* methylated amorphous SiO2 (a model of SiOCH), with 2.8 Si-CH3 and 1.4 OH per nm², GeCl4 adsorbed, 1.45 nm² cell: transition-state theory on optB88-vdW//r2SCAN+rVV10 (remark: not checked against measurements; one patch of a glass that a learned potential made; the slab may have a lower form) Arrhenius desorption activation energy of the intact molecule at 250 °C 0.51 eV, log10 of the first-order rate constant for molecular desorption in s⁻¹ at 150 °C 9.7, log10 of the first-order rate constant for molecular desorption in s⁻¹ at 250 °C 10.9, log10 of the first-order rate constant for molecular desorption in s⁻¹ at 350 °C 11.7, log10 of the first-order rate constant for molecular desorption in s⁻¹ at 450 °C 12.2